Calculated properties

Formula  Space group  Case  Method  Remark  Result
cubic scandium(III) oxide  -  Mo<sub>i</sub> defect  r2SCAN  -  minimum Mo–O interatomic distance in charge state +6 1.89 angstrom; minimum Mo–O interatomic distance in charge state +5 1.90 angstrom; minimum Mo–O interatomic distance in charge state +4 1.97 angstrom; minimum Mo–O interatomic distance in charge state +3 2.08 angstrom; minimum Mo–O interatomic distance in charge state +1 2.17 angstrom; minimum Mo–O interatomic distance in charge state 0 2.20 angstrom
reaction RuCp2* → Ru(cyclo[CCHCHCHCH])(Cp)* + H* on Al-terminated RuAl(100) precovered with 16.1 H per nm²  -  1.61 nm² cell  rev-vdW-DF2  the barrier may be too high, as the path starts above the reactants' lowest state; the barrier may be too low, as DFT didn't follow the whole path  d<sub>TS</sub>(C-H), breaking bond 1.71 angstrom; imaginary frequency of the transition state (magnitude, rigid slab) 316 cm-1; total net Bader charge of the adsorbed species in the TS geometry 0.00 e; change in forward activation energy on including zero-point energy -0.12 eV
the reaction cyclo[C(CHC)CCHCHCH]* → cyclo[C(CH)CCHCHCH]* + C* on Al-terminated Ni2Al3(10-11)  -  -  rev-vdW-DF2  -  d<sub>TS</sub>(C–C) of the breaking bond 2.25 angstrom; imaginary frequency of the transition state (magnitude, rigid slab) 156 cm-1; total net Bader charge of the adsorbed species in the TS geometry -4.41 e; change in forward activation energy on including zero-point energy -0.05 eV
reaction Sc(CH3)Cp2* + H* → ScCp2* + CH4* on Al/Sc-terminated Al3Sc(111)  -  -  harmonic transition-state theory on optB88-vdW//rev-vdW-DF2  the same calculation in rev-vdW-DF2 missed its lab check on barriers; an adsorbate's ring lies on the surface, and has nearly left its metal; the barrier may be far too high, as the path may not begin at the reactant's lowest pose  common logarithm of the rate constant of the forward reaction in s⁻¹ per site, at 200 °C and unit coverages -0.5; common logarithm of the rate constant of the forward reaction in s⁻¹ per site, at 300 °C and unit coverages 2.1; common logarithm of the rate constant of the forward reaction in s⁻¹ per site, at 400 °C and unit coverages 3.9
isolated Zn atom adsorbed at the B-type ledge of Ir(111) (triangular microfacet geometry)  -  -  r2SCAN+rVV10  the program warned about an electronic state  nearest-neighbor Ir distance at the step foot 2.53 angstrom; QTAIM charge at the foot of the step 0.47 e; absolute Hirshfeld spin moment at the foot of the step 0.00 μB
reaction Si(OH)<sub>3</sub>-SiF<sub>3</sub> + H2O (Si-Si cleavage, aqueous, Si cluster model)  -  3 further explicit waters, in pure water, an alternative to the lowest path found, associative path  LC-ωPBE-D3(BJ)/SMD//B3LYP-D4  this method missed its lab check  activation free energy at 25 °C (largest rise from the reactants or any earlier minimum) 68.9 kJ mol⁻¹
ordered Hf<sub>0.5</sub>Zr<sub>0.5</sub>O<sub>2</sub>  #7  H<sub>i</sub>–Ta<sub>Hf</sub> complex, an ordered alloy, in its lowest form at each charge  r2SCAN  not checked against measurements  defect relaxation volume for q = 0 -0.9 Å³; slope of the defect formation energy versus biaxial strain in the (001) plane (tensile positive) for charge state 0 22 meV/%; strain coefficient of the formation energy for uniaxial stress along [100], tension positive, charge state q = 0 25 meV/%
interstitial H close to the a-Al<sub>2</sub>O<sub>3</sub>/(-201)-oriented β-Ga<sub>2</sub>O<sub>3</sub> interface  -  4.2 Å into the amorphous Al2O3 from interface 2, bonded to 1 O at charge +1, bonded to 2 Al at charge -1  HISS  one site in one model; shallow levels aren't counted  stable charge across the gap of β-Ga2O3 1 e
monoclinic HfO2  P21/c  W on Hf's site next to Zr on Hf's site, charge +1, spin 1/2, about C1 symmetry, nucleus: O with 1 W at 2.09 Å and 3 Hf at 2.19 to 2.31 Å, 2.09 Å from the atom with the most spin  PBEsol on HSE06 geometries  -  ¹⁷O isotropic hyperfine coupling constant 1.27 MHz; anisotropic ¹⁷O hyperfine coupling constant b (A∥ = a + 2b) -5.71 MHz; quadrupolar coupling constant χ of oxygen-17 -2.48 MHz; Voronoi spin population of the atom 0.046 electrons
porous low-k organosilicate glass (SiCOH) with two methyl groups per three Si atoms (simulated as Si<sub>27</sub>C<sub>18</sub>O<sub>45</sub>H<sub>54</sub>)  -  one NO molecule, at one cell's lowest site, centred 2.9 Å from the nearest atom of the undisturbed glass, closest contact O to H 2.90 Å, at rest  r2SCAN+rVV10  the glass is a bond-switching model; the search can miss sites where the gas takes an electron or reacts  highest harmonic normal-mode frequency of the gas species with the glass network fixed 1980 cm-1; 2nd highest harmonic vibrational wavenumber of the guest in the rigid glass 110 cm-1; 3rd highest guest harmonic frequency in the frozen-host approximation 70 cm-1; rigid-host harmonic frequency ω of guest mode 4 (in descending order of frequency) 60 cm-1; rigid-host harmonic frequency ω of guest mode 5 (in descending order of frequency) 30 cm-1
β-gallia  -  v<sub>Ga</sub>–Hf<sub>Ga</sub> complex, charge -1, spin 1/2, on the Ga site with 4 O at a mean 1.84 Å and the Ga site with 4 O at a mean 1.84 Å, about Cs symmetry, nucleus: Ga with 4 O at 1.83 to 1.86 Å, 3.27 Å from the atom with the most spin, mean of 2 alike  r2SCAN on HSE06 geometries  this charge is never the stable one  ⁶⁹Ga nuclear quadrupole coupling eQV_zz/h 13.5 MHz; Voronoi spin population of the atom -0.001 electrons
cubic gallium(III) arsenide  -  Ta<sub>Ga</sub> defect, charge +1, spin 1/2, about D2d symmetry, nucleus: Ga with 4 As at 2.44 to 2.48 Å, 4.05 Å from the atom with the most spin, mean of 8 alike  r2SCAN on HSE06 geometries  the isotropic part lacks core polarization; in a test radical the isotropic part was over 25% off the all-electron value  ⁶⁹Ga isotropic hyperfine coupling 113 MHz; anisotropic part (A∥ − a<sub>iso</sub>)/2 of the ⁶⁹Ga hyperfine interaction 4.53 MHz
Pd diffusion along the Σ7 (21-30)[0001] symmetric tilt grain boundary in hcp Ru  -  -  r2SCAN  this method missed its lab check; may depend on the cell's width  activation energy difference relative to bulk diffusion, along the easiest direction -1.84 eV; lowest grain-boundary diffusion activation energy relative to bulk, including the segregation energy -2.66 eV
cubic diamond (carbon)  -  S<sub>C</sub>–Mg<sub>C</sub> complex, charge +1, spin 1/2, about C3v symmetry, nucleus: Mg with 9 C at 1.82 to 2.24 Å and 1 S at 2.16 Å, part of the defect, 1.82 Å from the atom with the most spin  HSE06  -  ²⁵Mg nuclear quadrupole coupling constant 24.6 MHz; electric field gradient asymmetry parameter 0.00; Voronoi spin population of the atom 0.055 electrons; s-projected spin magnetization within the atom's PAW sphere 0.033 electrons; net p-electron spin within the atom's projector augmented-wave sphere 0.004 electrons; atomic d spin population ρ<sub>d</sub> (PAW sphere) 0.014 electrons
amorphous In-Ga-Zn-O (In:Ga:Zn = 1:4:1)  -  O atom (bonded to 1 In, 1 Ga and 1 Zn; 3.29 Å from the defect) at an O vacancy holding one H (charge -1; as H on metal; the missing O was bonded to 1 In and 2 Ga; nearest metals Ga at 1.8 Å, Ga at 2.0 Å, In at 2.5 Å, Zn at 3.3 Å and Ga at 3.4 Å)  LAK on r2SCAN geometries  such values missed their lab check; a learned potential made the glass; it may ionize in a larger cell; metals trap two of the electrons, and in HSE06 such forms are almost never as stable as charge +1; the sign means little, as η is near 1  NQCC C_Q for ¹⁷O -4.73 MHz
hexagonal TaN (tantalum mononitride)  #189  Br at a vacancy trap on the N sublattice, Br next to 5 Ta and 6 N, including the vacancy's formation, Br taken from Br2 gas, removed N referred to the pure element  r2SCAN  not checked against measurements  energy of solution ΔE<sub>sol</sub> (ZPE not included) 9.22 eV; heat of solution with zero-point correction 9.27 eV
added Ag atom in organosilicate glass (SiCOH), methyl-to-silicon ratio 2:3  -  charge +1, mean over cells' lowest sites  r2SCAN  the glass is a bond-switching model  Bader charge on the Ag atom 0.72 e; net spin magnetization 0.0 μB
monoclinic ZrO2  P21/c  Al on Zr's site next to N on O's site, charge +1, spin 1/2, on the O site with 3 Zr at a mean 2.09 Å, about C1 symmetry, nucleus: O with 3 Zr at 2.03 to 2.19 Å, 2.84 Å from the atom with the most spin  HSE06  this charge is never the stable one  smallest-magnitude principal value of the ¹⁷O hyperfine tensor -3.11 MHz; principal component of A(¹⁷O) with the second-largest magnitude -3.22 MHz; largest-magnitude principal value of the ¹⁷O hyperfine tensor -12.5 MHz; core-polarization contribution to the ¹⁷O isotropic hyperfine coupling constant 2.36 MHz
hydroxylated bixbyite In<sub>2</sub>O<sub>3</sub>(111) with 3.4×10¹⁴ cm⁻² bridging OH groups  -  reaction O-Sn(OMe)3* + H2O → O-Sn(OH)(OMe)2* + MeOH (co-reactant's ligand exchange; following O-H* + Sn(OMe)4 → O-Sn(OMe)3* + MeOH; the grafted Sn is bonded to two O of the surface), 1.78 nm² cell  transition-state theory on rev-vdW-DF2//r2SCAN+rVV10  r2SCAN+rVV10 missed its lab check on barriers; the barrier may be largely the molecule's release from another site; the products lie above the transition state  log10 r (r in s⁻¹ per free site), from the gas phase at 1 Torr and 300 °C 4.2; log10 r (r in s⁻¹ per free site), from the gas phase at 1 Torr and 400 °C 3.8; log10 of the rate constant in s⁻¹ from the adsorbed state at 100 °C 1.9; log10 of the rate constant in s⁻¹ from the adsorbed state at 200 °C 4.1; log10 of the rate constant in s⁻¹ from the adsorbed state at 300 °C 5.5; log10 of the rate constant in s⁻¹ from the adsorbed state at 400 °C 6.5
wurtzite ZnO doped with In (8.33% of cation sites), charge-compensated by cation vacancies (4.17% of cation sites)  -  stress-free, one quasi-random Zn42In4O48 cell, uniform polarization reversal through the layered hexagonal structure  PBEsol  the same calculation in r2SCAN+rVV10 missed its lab check; real films switch at far lower fields  intrinsic coercive field for forward switching, from the steepest slope of the energy path 13.1 MV/cm; theoretical intrinsic coercivity from the steepest slope of the polarization-reversal path, backward 13.3 MV/cm
monoclinic InGaZnO<sub>4</sub> (IGZO)  #10  W<sub>In</sub> defect, Ga and Zn ordered in rows, charge +2, spin 1/2, on the In site with 6 O at a mean 2.19 Å, about Ci symmetry, nucleus: Zn with 4 O at 1.96 to 2.06 Å, 3.58 Å from the atom with the most spin, mean of 2 alike  PBEsol on HSE06 geometries  sensitive to the k-mesh  ⁶⁷Zn electric quadrupole coupling e²qQ/h 9.30 MHz; Voronoi spin population of the atom 0.002 electrons
amorphous In-Ga-Zn oxide (In:Ga:Zn = 2:1:1)  -  H that isn't a hydroxyl's at an O vacancy holding one H (charge 0; with one electron trapped on metals)  LAK on r2SCAN geometries  not checked against measurements; a learned potential made the glass; such forms are almost never the stable ones; some sites may ionize in a larger cell; some sites ionize in HSE06; some sites have a separate and much higher structure than the next lower charge's  mean ¹H Fermi contact hyperfine coupling across 12 sites 83 MHz; A<sub>iso</sub>(¹H) (min. of 12 sites) 5.0 MHz; ¹H Fermi contact hyperfine coupling (highest of 12 sites) 220 MHz; ¹H isotropic HFCC std. dev. (1σ, 12 sites) 74 MHz
Nb_2/α-Al<sub>2</sub>O<sub>3</sub>(0001) (clean surface)  -  lowest form found, unreacted with the surface  rev-vdW-DF2  the same calculation in r2SCAN+rVV10 missed its lab check; the program warned about an electronic state  per-atom atomisation energy of the adsorbed cluster into gas-phase atoms, leaving the clean slab 4.33 eV
gaseous Cr(C6H6)(CO)3  -  name: (benzene)tricarbonylchromium  B2GP-PLYP-D3(BJ)//ωB97X-D3(BJ)  not checked against measurements; the double hybrid and the other functionals disagree  vertical ionisation energy (VIE) 8.15 eV; adiabatic ionisation energy 8.03 eV